Calculated properties

| compound | symmetry | system | theory | remark | result |
|---|---|---|---|---|---|
| monoclinic HfO2(010) between Pt(111) electrodes | - | O atom (bonded to 4 Hf at 2.07 to 2.33 Å; 4.1 Å into the monoclinic HfO2(010) from the electrode's outer plane) in a stack | PBEsol ΔSCF on r2SCAN geometries | atoms' shifts narrowly missed their lab check; one small model of the interface; the oxide's binding energies are probably too high | O 1s binding energy relative to the Fermi level, calibrated to one measured line 530.65 eV |
| one W atom on free-standing monolayer 1H-WSe2 with a vacancy of one W and all its six Se neighbours | - | - | rev-vdW-DF2 on r2SCAN+rVV10 geometries | the same calculation in r2SCAN+rVV10 missed its lab check; the empty opening is metastable | E_ads at the most favorable site, referenced to the isolated atom, positive for binding 9.10 eV; ETS (through-sheet penetration, free atom = 0) -8.25 eV; energy at the global minimum site vs. adatom on the pristine sheet -7.78 eV; energy at the top of the pass-through path measured from the adatom state on the pristine monolayer -6.93 eV |
| reaction Rh(acac)(cod)(g) + 11/4 chd(g) → Rh(s) + 55/12 C6H6(g) + 2 CO(g) + 27/4 H2(g) | - | acac: acetylacetonate, chd: 1,3-cyclohexadiene, cod: 1,5-cyclooctadiene | r2SCAN+rVV10//rev-vdW-DF2 | this method missed its lab check, putting depositions too far uphill | reaction energy (electronic) 3.96 eV; free energy of reaction, ΔGr, at 200 °C and a partial pressure of 1 bar for each gas -3.68 eV; free energy of reaction, ΔGr, at 300 °C and a partial pressure of 1 bar for each gas -4.94 eV; free energy of reaction, ΔGr, at 400 °C and a partial pressure of 1 bar for each gas -6.21 eV |
| rutile TiO2 | P42/mnm | interstitial H next to interstitial H, charge 0, spin 1, about C1 symmetry, nucleus: O with 3 Ti at 1.87 to 2.03 Å, 5.85 Å from the atom with the most spin | PBEsol on HSE06 geometries | the sign means little, as η is near 1 | ¹⁷O quadrupolar coupling constant CQ 1.05 MHz |
| Y2Ni12As7 | P-6 | r2SCAN-optimized geometry | LAK | - | product of bulk resistivity and electron mean free path for current along a, with constant mean free path 50.5 ×10⁻¹⁶ Ω m²; product of bulk resistivity and electron mean free path for current along c, with constant mean free path 14.3 ×10⁻¹⁶ Ω m²; ρ×λ figure of merit (constant mean free path, from the isotropic average of the conductivity tensor) 27.4 ×10⁻¹⁶ Ω m² |
| a shorted capacitor of polar (Pca21) Hf0.5Zr0.5O2 (001) between NbN(110) electrodes | - | 8 cation planes thick, ordered alloy, rock-salt NbN strained to fit the film, abrupt single-domain model, polarization counted from cubic fluorite | RPBE on r2SCAN+rVV10 geometries | the same calculation in HSE06 missed its lab check | electron barrier Φe at the interface with negative bound polarization charge 1.62 eV; electron barrier height for polarization directed toward the interface 0.37 eV; hole barrier height for polarization directed away from the interface 2.52 eV; hole injection barrier at the electrode to which the polarization points 3.77 eV |
| amorphous In-Ga-Zn oxide (In:Ga:Zn = 3:1:1) | - | O atom (bonded to 1 In and 2 Zn at 1.90 to 2.11 Å), defect-free, quenched sample 3 | LAK on r2SCAN geometries | such values missed their lab check; a learned potential made the glass | oxygen-17 quadrupolar coupling C_Q 2.95 MHz |
| bare Co(0001) | - | F atom (bonded to 3 Co of the surface; one of 2 alike) of reacted XeF2 (split into Xe (with no bond to the surface) and 2 × F (on Co)), coverage 1.19 per nm² | RPBE ΔSCF on r2SCAN+rVV10 geometries | its lab check passed, but had no case like this; other products may be lower | F 1s binding energy (referenced to the Fermi level, calibrated to one measured line) 683.76 eV |
| the gas-phase ion-pair formation e⁻ + Hf(NH2)(NMe2)3 → Hf(NMe2)3⁺ + NH2⁻ + e⁻ | - | - | ωB97M-V//ωB97X-D3(BJ) | not checked against measurements | 0 K thermochemical limit for the reaction 9.25 eV |
| 4H-SiC(0001), with one H on each top Si atom, after adsorbing 1.0 HF per nm² | - | cell area 0.98 nm² | RPBE//r2SCAN+rVV10 | a rebuilt layer, which a real surface needn't reach; on the hexagonally stacked one of this polytype's two terraces; r2SCAN+rVV10 missed its lab check on level shifts | vacuum potential energy step change from the unmodified surface, relative to the deep-slab potential 0.09 eV |
| amorphous Al2O3 with 7.2×10¹⁴ OH/cm² | - | full inhibitor layer of butanoic acid (bound by nPrCOOH + OH* → C4H7O2* + H2O), 1.11 nm² slab cell, inhibitor loading 4.5 molecules/nm² | r2SCAN+rVV10 | one patch of a glass that a learned potential made; the slab has a lower form | highest occupied level of the slab relative to vacuum -5.46 eV; conduction-band edge of the slab with respect to the vacuum level -1.36 eV |
| one Ru atom on a free-standing pristine SnS2 monolayer with the octahedral 1T structure | - | - | HSE06+rVV10 on r2SCAN+rVV10 geometries | the same calculation in r2SCAN+rVV10 missed its lab check; may not be converged | E_ads at the most favorable site, referenced to the isolated atom, positive for binding 4.15 eV; ETS (through-sheet penetration, free atom = 0) -2.36 eV |